Calculated properties

Q: What does r²SCAN give for Ba₂AsO₃N [Pnma, orthorhombic]?
A: The net magnetization is 0.00 Bohr magnetons per atom.